Simulation summary

| Crystal | Symmetry | Theory | Remark | Result | measured |
|---|---|---|---|---|---|
| NaI·2H2O | #2 | r²SCAN and r²SCAN+rVV10 | - | ε_inf 2.57; ionic part of the relative permittivity 2.07; refractive index 1.60; birefringence 0.032; below-bandgap Fresnel reflectance 0.054; α_el 9.71 Å³ per formula unit | - |
| Ag4(SO4)Te | #198 | hybrid DFT (HSE06) | - | ε_inf 5.79; refractive index 2.41; birefringence 0.000; below-bandgap Fresnel reflectance 0.171; α_el 24.5 Å³ per formula unit | - |
| ammonium beryllium phosphate (NH4BePO4) | #33 | DFT (r2SCAN) | - | ε_inf 2.47; ionic part of the relative permittivity 4.15; refractive index 1.57; birefringence 0.021; below-bandgap Fresnel reflectance 0.049; α_el 7.25 Å³ per formula unit | - |
| Na4Mg(SCN)6 | #163 | hybrid DFT (HSE06) | - | ε_inf 2.69; refractive index 1.64; birefringence 0.150; below-bandgap Fresnel reflectance 0.059; α_el 38.3 Å³ per formula unit | - |
| C6H12MgO14P2 | #2 | r²SCAN and r²SCAN+rVV10 | - | ε_inf 2.53; ionic part of the relative permittivity 1.67; refractive index 1.59; birefringence 0.169; below-bandgap Fresnel reflectance 0.052; α_el 25.3 Å³ per formula unit | - |
| Rb2KCrF6 | Fm-3m | r²SCAN+U and HSE06 | has imaginary modes | ε_inf 2.08; refractive index 1.44; birefringence 0.000; below-bandgap Fresnel reflectance 0.033; α_el 10.8 Å³ per formula unit; highest LO frequency of the IR-active modes 596 cm⁻¹ | - |
| CaMo2O4 | #227 | PBEsol+U | - | ε_inf 4.48; ionic part of the relative permittivity 4.91; refractive index 2.12; birefringence 0.000; below-bandgap Fresnel reflectance 0.128; α_el 12.1 Å³ per formula unit | - |
| SrBiO3 | #15 | DFT (r2SCAN) | - | ε_inf 6.64; ionic part of the relative permittivity 19.8; refractive index 2.58; birefringence 0.116; below-bandgap Fresnel reflectance 0.194; α_el 12.2 Å³ per formula unit | - |
| SrAg2NiF6 | #14 | hybrid DFT (HSE06) | - | ε_inf 2.52; refractive index 1.59; birefringence 0.012; below-bandgap Fresnel reflectance 0.052; α_el 11.6 Å³ per formula unit | - |
| Mg(NO3)2 | Pa-3 | hybrid DFT (HSE06) | - | ε_inf 2.32; refractive index 1.52; birefringence 0.000; below-bandgap Fresnel reflectance 0.043; α_el 7.86 Å³ per formula unit | - |
| magnesium selenide (MgSe) | #160 | hybrid DFT (HSE06) | - | ε_inf 4.26; refractive index 2.06; birefringence 0.014; below-bandgap Fresnel reflectance 0.120; α_el 6.47 Å³ per formula unit | MgSe (halite type, Fm-3m): refractive index = 2.48 (at 589 nm); MgSe (rock-salt, Fm-3m): electronic permittivity = 5.95 |
| BAsO3 | #14 | hybrid DFT (HSE06) | - | ε_inf 3.07; refractive index 1.75; birefringence 0.090; below-bandgap Fresnel reflectance 0.075; α_el 6.09 Å³ per formula unit | - |
| magnesium dititanate (MgTi2O5) | #36 | DFT (r2SCAN) | - | ε_inf 4.89; ionic part of the relative permittivity 27.9; refractive index 2.21; birefringence 0.123; below-bandgap Fresnel reflectance 0.142; α_el 12.2 Å³ per formula unit | MgTi2O5 (Cmcm): refractive index = 2.11 (at 589 nm, least principal value) |
| PdB2S4O16 | P-1 | hybrid DFT (HSE06) | - | ε_inf 2.57; refractive index 1.60; birefringence 0.145; below-bandgap Fresnel reflectance 0.054; α_el 23.0 Å³ per formula unit | - |
| MgZn3S4 | #6 | hybrid DFT (HSE06) | - | ε_inf 4.74; refractive index 2.18; birefringence 0.018; below-bandgap Fresnel reflectance 0.137; α_el 21.6 Å³ per formula unit | - |
| α-hafnium oxide phosphate | - | hybrid DFT (HSE06) | - | ε_inf 2.98; refractive index 1.73; birefringence 0.028; below-bandgap Fresnel reflectance 0.071; α_el 16.1 Å³ per formula unit | - |
| Gd2ZnO4 | #12 | r²SCAN and HSE06 | - | ε_inf 3.69; ionic part of the relative permittivity 15.6; refractive index 1.92; birefringence 0.050; below-bandgap Fresnel reflectance 0.100; α_el 11.6 Å³ per formula unit | - |
| MgAl2SiN4 | I-42m | DFT (r2SCAN) | - | ε_inf 4.22; ionic part of the relative permittivity 3.86; refractive index 2.05; birefringence 0.036; below-bandgap Fresnel reflectance 0.119; α_el 10.4 Å³ per formula unit | - |
| ZnMoTeO6 | P21212 | hybrid DFT (HSE06) | - | ε_inf 4.34; refractive index 2.08; birefringence 0.262; below-bandgap Fresnel reflectance 0.123; α_el 14.6 Å³ per formula unit | - |
| CsTmS2 | P63/mmc | r²SCAN and r²SCAN+rVV10 | - | ε_inf 4.68; ionic part of the relative permittivity 6.41; refractive index 2.16; birefringence 0.106; below-bandgap Fresnel reflectance 0.135; α_el 14.5 Å³ per formula unit | - |
| potassium aurate (KAuO2) | #47 | DFT (r2SCAN) | - | ε_inf 4.17; ionic part of the relative permittivity 3.75; refractive index 2.04; birefringence 0.744; below-bandgap Fresnel reflectance 0.117; α_el 7.79 Å³ per formula unit | - |
| MnGe2F6 | P21/c | r²SCAN+U and HSE06 | - | ε_inf 2.46; ionic part of the relative permittivity 3.60; refractive index 1.57; birefringence 0.104; below-bandgap Fresnel reflectance 0.049; α_el 11.6 Å³ per formula unit | - |
| Er3GaS6 | #36 | hybrid DFT (HSE06) | - | ε_inf 5.75; refractive index 2.40; birefringence 0.055; below-bandgap Fresnel reflectance 0.169; α_el 32.5 Å³ per formula unit | - |
| calcium metavanadate (CaV2O6) | #12 | hybrid DFT (HSE06) | - | ε_inf 4.29; refractive index 2.07; birefringence 0.285; below-bandgap Fresnel reflectance 0.122; α_el 13.8 Å³ per formula unit | - |
| CaTiF5 | #15 | hybrid DFT (HSE06) | - | ε_inf 2.09; refractive index 1.44; birefringence 0.025; below-bandgap Fresnel reflectance 0.033; α_el 6.64 Å³ per formula unit | - |
| SrBi2O4 | #166 | r²SCAN and r²SCAN+rVV10 | - | ε_inf 4.51; ionic part of the relative permittivity 5.90; refractive index 2.12; birefringence 0.227; below-bandgap Fresnel reflectance 0.129; α_el 17.2 Å³ per formula unit | - |
| Na2CuP4O12 | #15 | r²SCAN and HSE06 | - | ε_inf 2.40; ionic part of the relative permittivity 3.66; refractive index 1.55; birefringence 0.040; below-bandgap Fresnel reflectance 0.046; α_el 18.4 Å³ per formula unit | - |
| BaMgCrF7 | P21/c | hybrid DFT (HSE06) | - | ε_inf 2.31; refractive index 1.52; birefringence 0.014; below-bandgap Fresnel reflectance 0.043; α_el 9.36 Å³ per formula unit | - |
| Cu4FeGe2S7 | #5 | r²SCAN and PBEsol+U | - | ε_inf 11.5; ionic part of the relative permittivity 1.75; refractive index 3.39; birefringence 0.160; below-bandgap Fresnel reflectance 0.296; α_el 47.6 Å³ per formula unit | - |
| lithium hydrogen selenite (LiHSeO3) | #19 | DFT (r2SCAN) | - | ε_inf 2.66; ionic part of the relative permittivity 2.88; refractive index 1.63; birefringence 0.080; below-bandgap Fresnel reflectance 0.057; α_el 6.28 Å³ per formula unit | - |
| Bi4GeS7 | #164 | hybrid DFT (HSE06) | - | ε_inf 12.4; refractive index 3.52; birefringence 0.885; below-bandgap Fresnel reflectance 0.311; α_el 56.8 Å³ per formula unit | - |
| Ca2Zr7O16 | #148 | DFT (r2SCAN) | - | ε_inf 4.48; ionic part of the relative permittivity 16.6; refractive index 2.12; birefringence 0.029; below-bandgap Fresnel reflectance 0.128; α_el 39.8 Å³ per formula unit | - |